(11$\bar{2}$0)-oriented ZrSiC$_{2}$ surface [R3m, #160], film thickness 9.9 Å / LAK (remark: doubtful: it includes the strain energy of another functional's geometry) / surface energy per unit area 1.1 J/m2
silver indium ditelluride (AgInTe$_{2}$) [R$\bar{3}$m, #166], (11$\bar{2}$0) surface, film thickness 6.3 Å / r²SCAN (remark: doubtful: it includes the strain energy of another functional's geometry) / surface energy per unit area 0.5 J/m2
bismuth oxyselenide (Bi$_{2}$O$_{2}$Se) [I4/mmm, #139], (101) surface, film thickness 7.5 Å / PBE+D3(BJ) (remark: doubtful: it includes the strain energy of another functional's geometry) / surface energy per unit area 0.7 J/m2
(100)-oriented HfTi$_{5}$N$_{6}$ surface [C2/m, #12], film thickness 9.0 Å / MACE-MPA-0 (machine-learned potential) / surface energy per unit area 2.5 J/m2
orthorhombic MgGeN2 [Pna21], (010) surface, 16.6 Å film / GGA-PBE / surface energy per unit area 1.6 J/m2
(111)-oriented L12 Ni$_{3}$Fe surface, film thickness 8.0 Å / MEAM (force field) / surface energy per unit area 1.9 J/m2
Ga3As2Sb [Imm2], (010) surface, 12.5 Å film / GGA-PBE / surface energy per unit area 0.6 J/m2
(110)-oriented NbW$_{2}$CrP$_{2}$ surface [P4mm, #99], film thickness 9.0 Å / GGA-PBEsol (remark: doubtful: it includes the strain energy of another functional's geometry) / surface energy per unit area 2.1 J/m2
wurtzite HgTe [P63mc], (10-10) surface, 16.0 Å film / GGA-PBE / surface energy per unit area 0.1 J/m2
(111)-oriented L12 Au$_{3}$Ni surface [Pm$\bar{3}$m, #221], film thickness 11.5 Å / GGA-PBEsol / surface energy per unit area 1.1 J/m2
(100)-oriented Ga$_{3}$PAs$_{2}$ surface [Imm2, #44], film thickness 3.9 Å / GGA-PBE (remark: doubtful: it includes the strain energy of another functional's geometry) / surface energy per unit area 0.5 J/m2
(010)-oriented M'-type yttrium orthotantalate surface, film thickness 5.5 Å / LDA (remark: doubtful: it includes the strain energy of another functional's geometry) / surface energy per unit area 0.9 J/m2
antimony tritelluride (Sb$_{2}$Te$_{3}$) [Immm, #71], (100) surface, film thickness 8.6 Å / r²SCAN (remark: doubtful: it includes the strain energy of another functional's geometry) / surface energy per unit area 0.2 J/m2
(110)-oriented CoPdNi surface [I4mm, #107], film thickness 7.3 Å / EAM (force field) / surface energy per unit area 1.8 J/m2
(10$\bar{1}$0)-oriented Ta$_{5}$NbN$_{6}$ surface [P$\bar{6}$2m, #189], film thickness 4.5 Å / GGA-PBEsol / surface energy per unit area 3.6 J/m2
(010)-oriented TiCuAl$_{4}$ surface [Amm2, #38], film thickness 7.9 Å / SevenNet-l3i5 (machine-learned potential) / surface energy per unit area 1.2 J/m2
(110)-oriented IrNiCuAl$_{3}$ surface [P4mm, #99], film thickness 6.3 Å / MACE-MPA-0 (machine-learned potential) / surface energy per unit area 1.4 J/m2
indium monophosphide (InP), (110) surface, film thickness 16.7 Å / GGA-PBEsol / surface energy per unit area 0.7 J/m2; vs experiment: surface energy = 0.86 J/m² (single crystal, (110) face, indentation bend fracture)
(11$\bar{2}$0)-oriented Ti$_{2}$CN surface [R$\bar{3}$m, #166], film thickness 6.1 Å / PET-MAD-S 1.6 (machine-learned potential) / surface energy per unit area 3.4 J/m2
L10 NiPd [P4/mmm], (110) surface, 3.8 Å film / GGA-PBE (remark: doubtful: it includes the strain energy of another functional's geometry) / surface energy per unit area 1.7 J/m2
(010)-oriented Zr$_{3}$CN$_{2}$ surface [Immm, #71], film thickness 4.6 Å / GGA-PBE (remark: doubtful: it includes the strain energy of another functional's geometry) / surface energy per unit area 1.5 J/m2
trilithium arsenide (Li$_{3}$As) [P6/mmm, #191], (11$\bar{2}$0) surface, film thickness 6.8 Å / GGA-PBE / surface energy per unit area 0.6 J/m2
(10$\bar{1}$1)-oriented CaMg$_{2}$Sb$_{2}$ surface [P$\bar{3}$m1, #164], film thickness 17.7 Å / r²SCAN / surface energy per unit area 0.8 J/m2
(100)-oriented ordered In$_{0.5}$Ga$_{0.5}$As surface [C2, #5], film thickness 21.1 Å / GGA-PBEsol (remark: doubtful: it includes the strain energy of another functional's geometry) / surface energy per unit area 0.6 J/m2